{"formula": "Mg2HgTe3", "sg": "Cc, #9", "xc": "hybrid DFT (HSE06)", "volume [Å³ per atom]": 34.3}
{"formula": "ScGe2", "sg": "Cmcm, #63", "case": "+1.2% uniaxial strain along [001]", "xc": "DFT (PBEsol)", "lowest optical phonon at the zone centre (negative if imaginary) [cm⁻¹]": 86.93}
{"formula": "Sn6SiC", "sg": "P3m1, #156", "xc": "BEEF-vdW", "volume [Å³ per atom]": 29.9}
{"formula": "Ga4In2N4SbP", "sg": "Cm", "xc": "SOGGA", "density of states within about 0.4 eV of the Fermi level [states/eV per atom]": 0.198}
{"formula": "double perovskite NaLa2TaO6", "case": "+3% uniaxial strain along [100], other dimensions held", "xc": "DFT (r2SCAN)", "remark": "without LO-TO splitting", "highest zone-center phonon [cm⁻¹]": 724}
{"formula": "rhombohedral Sb", "xc": "WC", "density of states within about 0.2 eV of the Fermi level [states/eV per atom]": 0.073}
{"formula": "GaAlPBi", "sg": "Pmm2, #25", "case": "on the lattice of GaAlPSb", "xc": "DFT (PBEsol)", "theoretical band gap [eV]": 0.00}
{"formula": "NaInSnF6", "sg": "P312, #149", "case": "+1% biaxial strain in the (0001) plane, other dimensions held", "xc": "hybrid DFT (HSE06)", "lowest optical phonon at the zone centre (negative if imaginary) [cm⁻¹]": 44.06}